gas-phase reaction La(iBu)3 → La(iBu)2 + iBu by CCSD(T)//PBE0-D3(BJ) (remark: not checked against measurements; the program warned about an electronic state) => ΔH_diss(298 K) of the bond 279.3 kJ mol⁻¹
gas-phase reaction WCl5(NH2Me) → WCl5 + MeNH2 by CCSD(T)//PBE0-D3(BJ) (remark: spin-orbit coupling is treated only roughly) => ΔH_diss(298 K) of the bond 133.1 kJ mol⁻¹
gas-phase reaction InMe2(dmp) → InMe(dmp) + Me, dmp: 3-dimethylaminopropyl by r²SCAN-D4//PBE0-D3(BJ) (remark: not checked against measurements) => ΔH_diss(298 K) of the bond 247.5 kJ mol⁻¹
gas-phase reaction PdMe2(tmeda) → PdMe(tmeda) + Me, tmeda: tetramethylethylenediamine by r²SCAN-D4//PBE0-D3(BJ) (remark: not checked against measurements) => ΔH_diss(298 K) of the bond 252.0 kJ mol⁻¹
gas-phase reaction GeCl3(NHMe) → GeCl3 + NHMe by ωB97M(2)//PBE0-D3(BJ) (remark: not checked against measurements) => ΔH_diss(298 K) of the bond 336.3 kJ mol⁻¹
gas-phase reaction TaF4(OEt) → TaF4 + OEt by CCSD(T)//PBE0-D3(BJ) (remark: not checked against measurements) => ΔH_diss(298 K) of the bond 458.4 kJ mol⁻¹
the gas-phase reaction Ir(Me-amd)(chd) → Ir(Me-amd) + chd, Me-amd: N,N'-dimethylacetamidinato, chd: 1,3-cyclohexadiene by ωB97M(2)//PBE0-D3(BJ) (remark: not checked against measurements) => ΔH_diss(298 K) of the bond 437.8 kJ mol⁻¹
gas-phase reaction PH2Br → PH2 + Br by r²SCAN-D4//PBE0-D3(BJ) => ΔH_diss(298 K) of the bond 264.1 kJ mol⁻¹
gas-phase reaction SiF3(iPr-amd) → SiF3 + iPr-amd, iPr-amd: N,N'-diisopropylacetamidinato by ωB97M(2)//PBE0-D3(BJ) (remark: not checked against measurements) => ΔH_diss(298 K) of the bond 466.7 kJ mol⁻¹
the gas-phase reaction Al(OH)3 → Al(OH)2 + OH by PBE0-D3(BJ) (remark: not checked against measurements) => ΔH_diss(298 K) of the bond 513.7 kJ mol⁻¹, ΔS_rxn at 298 K and 1 bar 160 J/(mol K)
gas-phase reaction BHCl2 → BHCl + Cl by r²SCAN-D4//PBE0-D3(BJ) (remark: not checked against measurements) => ΔH_diss(298 K) of the bond 498.5 kJ mol⁻¹
gas-phase reaction ZnMeI → ZnI + Me by CCSD(T)//PBE0-D3(BJ) (remark: the same calculation in ωB97M-V missed its lab check) => ΔH_diss(298 K) of the bond 313.5 kJ mol⁻¹
gas-phase reaction TeMePh → TeMe + Ph by ωB97M-V//PBE0-D3(BJ) (remark: not checked against measurements; spin-orbit coupling is treated only roughly) => ΔH_diss(298 K) of the bond 259.5 kJ mol⁻¹, reaction free energy at 298 K and 1 bar 211 kJ mol⁻¹, reaction free energy at 500 K and 1 bar 177 kJ mol⁻¹, reaction free energy at 700 K and 1 bar 143 kJ mol⁻¹
gas-phase reaction GeCl4(NH2Me) → GeCl4 + MeNH2 by ωB97M-V//PBE0-D3(BJ) (remark: not checked against measurements) => ΔH_diss(298 K) of the bond 31.4 kJ mol⁻¹, reaction free energy at 298 K and 1 bar -14 kJ mol⁻¹, reaction free energy at 500 K and 1 bar -46 kJ mol⁻¹, reaction free energy at 700 K and 1 bar -77 kJ mol⁻¹
gas-phase reaction HfCl3(hmds) → HfCl3 + hmds, hmds: bis(trimethylsilyl)amido by r²SCAN-D4//PBE0-D3(BJ) (remark: not checked against measurements) => ΔH_diss(298 K) of the bond 454.1 kJ mol⁻¹
gas-phase reaction TiH3 → TiH2 + H by ωB97M-V//PBE0-D3(BJ) (remark: not checked against measurements) => ΔH_diss(298 K) of the bond 248.4 kJ mol⁻¹, reaction free energy at 298 K and 1 bar 216 kJ mol⁻¹, reaction free energy at 500 K and 1 bar 193 kJ mol⁻¹, reaction free energy at 700 K and 1 bar 170 kJ mol⁻¹
gas-phase reaction GaCl3(py) → GaCl3 + pyridine, py: pyridine by r²SCAN-D4//PBE0-D3(BJ) (remark: this method missed its lab check) => ΔH_diss(298 K) of the bond 144.9 kJ mol⁻¹
the gas-phase reaction NiCl2(OH2) → NiCl2 + H2O by ωB97M(2)//PBE0-D3(BJ) (remark: this method missed its lab check) => ΔH_diss(298 K) of the bond 74.4 kJ mol⁻¹
gas-phase reaction SiMe3(CF3) → SiMe3 + CF3 by r²SCAN-D4//PBE0-D3(BJ) => ΔH_diss(298 K) of the bond 358.6 kJ mol⁻¹
gas-phase reaction In(acnac)3 → In(acnac)2 + acnac, acnac: 4-methylamino-3-penten-2-onato by ωB97M(2)//PBE0-D3(BJ) (remark: not checked against measurements) => ΔH_diss(298 K) of the bond 372.4 kJ mol⁻¹
gas-phase reaction AlCl2(NSi2H6) → AlCl2 + NSi2H6, NSi2H6: disilylamido by r²SCAN-D4//PBE0-D3(BJ) (remark: not checked against measurements) => ΔH_diss(298 K) of the bond 435.0 kJ mol⁻¹
gas-phase reaction W(NtBu)2(NH2)2 → W(NtBu)2(NH2) + NH2 by r²SCAN-D4//PBE0-D3(BJ) (remark: not checked against measurements) => ΔH_diss(298 K) of the bond 387.6 kJ mol⁻¹
gas-phase reaction PH → P + H by r²SCAN-D4//PBE0-D3(BJ) => ΔH_diss(298 K) of the bond 305.8 kJ mol⁻¹
gas-phase reaction BH2(NEtMe) → BH(NEtMe) + H by CCSD(T)//PBE0-D3(BJ) (remark: not checked against measurements) => ΔH_diss(298 K) of the bond 443.7 kJ mol⁻¹
gas-phase reaction Zr(nPr)(OMe)3 → Zr(OMe)3 + nPr by CCSD(T)//PBE0-D3(BJ) (remark: not checked against measurements) => ΔH_diss(298 K) of the bond 279.3 kJ mol⁻¹
gas-phase reaction Mg(acac)2 → Mg(acac) + acac, acac: acetylacetonato by ωB97M-V//PBE0-D3(BJ) (remark: not checked against measurements) => ΔH_diss(298 K) of the bond 531.4 kJ mol⁻¹, reaction free energy at 298 K and 1 bar 468 kJ mol⁻¹, reaction free energy at 500 K and 1 bar 422 kJ mol⁻¹, reaction free energy at 700 K and 1 bar 377 kJ mol⁻¹
the gas-phase reaction Ga(acac) → Ga + acac, acac: acetylacetonato by CCSD(T)//PBE0-D3(BJ) (remark: not checked against measurements) => ΔH_diss(298 K) of the bond 414.1 kJ mol⁻¹
gas-phase reaction YCl3(NCMe) → YCl3 + MeCN, NCMe: acetonitrile by CCSD(T)//PBE0-D3(BJ) (remark: not checked against measurements) => ΔH_diss(298 K) of the bond 129.5 kJ mol⁻¹
gas-phase reaction GaBr3(SMe2) → GaBr3 + Me2S by CCSD(T)//PBE0-D3(BJ) => ΔH_diss(298 K) of the bond 107.3 kJ mol⁻¹
gas-phase reaction Te(SiH3)Cl → TeCl + SiH3 by CCSD(T)//PBE0-D3(BJ) (remark: spin-orbit coupling is treated only roughly) => ΔH_diss(298 K) of the bond 246.0 kJ mol⁻¹
gas-phase reaction Co(MeCp)(cod) → Co(MeCp) + cod, cod: 1,5-cyclooctadiene by PBE0-D3(BJ) (remark: not checked against measurements) => ΔH_diss(298 K) of the bond 252.0 kJ mol⁻¹, ΔS_rxn at 298 K and 1 bar 226 J/(mol K)
the gas-phase reaction BH2Br → BH2 + Br by ωB97M-V//PBE0-D3(BJ) (remark: not checked against measurements) => ΔH_diss(298 K) of the bond 442.8 kJ mol⁻¹, reaction free energy at 298 K and 1 bar 406 kJ mol⁻¹, reaction free energy at 500 K and 1 bar 381 kJ mol⁻¹, reaction free energy at 700 K and 1 bar 355 kJ mol⁻¹